Simulation summary

* Ga4Te3S, two-dimensional (2D) nanosheet: PW91 mixing energy relative to isostructural GaS and GaTe sheets 30.04 meV per atom
* Ga6TeS5, sheet: PET-OMat-S (machine-learned potential) (remark: doubtful: the cell and its end members may not have kept one structure) mixing energy relative to isostructural GaS and GaTe sheets 14.64 meV per atom
* Ga2TeS, sheet: PW91 mixing energy relative to isostructural GaS and GaTe sheets 28.99 meV per atom
* Ga3Te2S, two-dimensional (2D) nanosheet: DFT-PBE (remark: doubtful: the cell and its end members may not have kept one structure) mixing energy relative to isostructural GaS and GaTe sheets 11.66 meV per atom